Formula  Space group  Theory  Remark  Result
Cd3 Mg1 Te4  P-43m, cubic  r2SCAN and r2SCAN+rVV10  signs depend on the cell's orientation  r$_{41}$^el -3.83 pm/V
zinc(II) sulfide (ZnS)  P3m1, trigonal  r2SCAN  signs depend on the cell's orientation  r$_{33}$^el -1.55 pm/V; r$_{13}$^el 0.74 pm/V; r$_{51}$^el 0.74 pm/V; r$_{22}$^el 0.67 pm/V
Al1 Ga1 Mg1 Se3 Te1  P1, triclinic  r2SCAN and r2SCAN+rVV10  signs depend on the cell's orientation  r$_{41}$^el 2.76 pm/V; r$_{52}$^el 2.75 pm/V; r$_{63}$^el 2.87 pm/V; r$_{11}$^el 0.80 pm/V; r$_{53}$^el 0.69 pm/V; r$_{23}$^el 0.68 pm/V
Ga1 O1 Sb1 Sr1  P6$_3$mc, hexagonal  r2SCAN  signs depend on the cell's orientation  r$_{51}$^el 0.53 pm/V; r$_{33}$^el 0.85 pm/V; r$_{13}$^el 0.28 pm/V